First-principles data

clean Si(001)-2x1 with its in-plane lattice constant changed by +1.5%, reaction AsH3(g) → AsH2* + H* (dissociative adsorption) at the two atoms of one dimer (bare Si and bare Si), 2.44 nm² cell by transition-state theory on RPBE//r2SCAN+rVV10 (remark: r2SCAN+rVV10 missed its lab check on barriers) => log10 of the reaction rate per free site in s⁻¹ from the gas at 1 Torr and 400 °C 1.6, log10 of the reaction rate per free site in s⁻¹ from the gas at 1 Torr and 600 °C 1.9, log10 of the reaction rate per free site in s⁻¹ from the gas at 1 Torr and 800 °C 2.1, log10 of the reaction rate per free site in s⁻¹ from the gas at 1 Torr and 1000 °C 2.2, log10 of the surface reaction rate constant in s⁻¹, starting from the adsorbed state, at 400 °C 9.4, log10 of the surface reaction rate constant in s⁻¹, starting from the adsorbed state, at 600 °C 10.2
H$_{2}$* → 2 H* on EtCp/Rh(111) at 2.5 EtCp nm⁻², 1.57 nm² cell by optB88-vdW//rev-vdW-DF2 (remark: the same calculation in rev-vdW-DF2 missed its lab check on clean surfaces' barriers; it binds differently on the clean surface; the clean surface's cell may differ in width) => ΔE$_{TS}$ relative to the clean surface (gas-phase reference for both) 0.41 eV
amorphous HfO$_{2}$ surface with an OH density of 6.7 nm⁻², reaction O-[C4H12NSi]* + HfCp(NMe2)3 → O-Hf(C5H5)(NMe2)2* + [C4H12NSi]NMe2 (HfCp(NMe2)3 = (cyclopentadienyl)tris(dimethylamido)hafnium) at a full inhibitor layer of bis(dimethylamino)dimethylsilane (bound by SiMe2(NMe2)2 + H* → SiC4H12N* + C2H7N; 1.7 per nm²), less one molecule per cell,, 1.19 nm² cell by rev-vdW-DF2//r2SCAN+rVV10 (remark: not checked against measurements; from a constrained structure, not a true saddle; one patch of a glass that a learned potential made) => transition-state energy relative to the separated reactants 0.77 eV, activation energy from the adsorbed state 2.02 eV
Ti on W's site in amorphous W4N, mean over sites by RPBE on r2SCAN geometries (remark: not checked against measurements; a learned potential made the glass; sites were chosen for an easy hop of the host's atom) => dopant–vacancy pair binding energy, adjacent W vacancy, positive if attractive 0.17 eV
a-In–Ga–Zn–O with cation ratio In:Ga:Zn = 2:1:1, In atom (bonded to 6 O at 2.07 to 2.41 Å), defect-free, quenched sample 5 by HSE06 on r2SCAN geometries (remark: such values missed their lab check, which had only other elements; a learned potential made the glass) => indium-115 quadrupolar coupling C_Q 295 MHz
aqueous complexation reaction [Fe(H$_{2}$O)$_{6}$]³⁺ + C$_{7}$H$_{5}$N$_{2}$⁻ = [Fe(C$_{7}$H$_{6}$N$_{2}$)(OH)(H$_{2}$O)$_{4}$]²⁺ + H$_{2}$O, ligand, in any protonation state: benzimidazole by PBE0-D3(BJ)/SMD//B3LYP-D4 with no outer waters (remark: the same calculation in ωB97M-V/SMD missed its lab check; the method's mean absolute error on like measurements is 8.8 log units) => common logarithm of the equilibrium binding constant at 25 °C 27.7
AlFI$_{2}$ surface species on an Al$_{3}$Ti(110) slab with aluminum termination by rev-vdW-DF2 (remark: this method missed its lab check) => adsorption energy, with more negative values meaning stronger binding -2.40 eV, E$_{form}$ using solid Al and HF, HI and H$_{2}$ gases as references -5.44 eV
β-Si3N4 [P63/m], interstitial Fe, charge -2, spin 1, about Cs symmetry, nucleus: Si with 4 N at 1.79 to 1.89 Å and 1 Fe at 2.29 Å, 2.29 Å from the atom with the most spin, mean of 2 alike by HSE06 hybrid DFT => Voronoi spin population of the atom -0.111 electrons, l = 0 projected spin population in the atom's PAW sphere -0.015 electrons, PAW-sphere p spin population of the atom -0.031 electrons, d-orbital spin population in the atom's PAW sphere -0.015 electrons
Y$_{2}$B$_{3}$C$_{2}$ [#65], r2SCAN structure, axes a < c < b by LAK => average carrier speed at the Fermi level 6.30 ×10⁵ m/s
bcc tantalum, substitutional beryllium (Be$_{Ta}$) by RPBE (remark: the same calculation in PBEsol missed its lab check) => relaxation volume ΔV$_{rel}$ -7.0 Å3, slope of the defect formation energy versus biaxial strain in the (110) plane (tensile positive) 80 meV/%, ∂E$_{form}$/∂ε for [100] uniaxial loading with free lateral relaxation, tensile strain positive 20 meV/%
amorphous indium zinc oxide with an atomic In:Zn ratio of 5:1, O atom (bonded to 2 In and 2 Zn; 3.37 Å from the defect) at an O vacancy holding one H (charge +1; as H on metal; the missing O was bonded to 4 In; nearest metals In at 2.0 Å, In at 2.2 Å, In at 2.8 Å, In at 3.0 Å and In at 3.6 Å) by HSE06 on r2SCAN geometries (remark: such values missed their lab check; a learned potential made the glass) => oxygen-17 quadrupolar coupling C_Q -3.20 MHz
Al-substituted polar orthorhombic Hf$_{0.5}$Zr$_{0.5}$O$_{2}$ with Al on 6.25% of cation sites and 1.56% of the O sites vacant to compensate it, (001) film at -1% biaxial strain, one quasi-random Hf15Zr15Al2O63 cell by DFT-LDA (remark: not checked against measurements) => a-axis lattice parameter 5.127 Å, b-axis lattice constant 4.928 Å, c-axis length 5.036 Å
w-Al$_{0.67}$Sc$_{0.33}$N:La with La at 8.33% of cation sites, stress-free, one quasi-random Al28Sc16La4N48 cell, single domain by DFT (PBEsol) (remark: the same calculation in r2SCAN+rVV10 missed its lab check) => d33 piezoelectric coefficient 25.3 pm/V, d31 piezoelectric coefficient -9.8 pm/V, d15 piezoelectric coefficient -5.7 pm/V, d33,f (clamped film, along c) 13.16 pm/V
the Σ5 (001) twist grain boundary in fluorite CoSi2 by r2SCAN meta-GGA (remark: not checked against measurements; a lower structure may exist) => grain boundary energy per unit area 1.319 J m-2, interface excess volume per area 0.15 Å
rock salt GaN with Sc on 25% of the cation sites, stress-free, one quasi-random Ga36Sc12N48 cell by r2SCAN+rVV10 => average Bader charge of Ga 1.72 e, average Bader charge of Sc 1.92 e, average Bader charge of N -1.77 e
SnCl$_{4}$ adsorbate on a substrate-free MoS$_{2}$ monolayer, coverage 0.72 per nm², intact by ωB97M-V//r2SCAN+rVV10 (remark: not checked against measurements) => E$_{ad}$ (negative values indicate attraction to the surface) -0.52 eV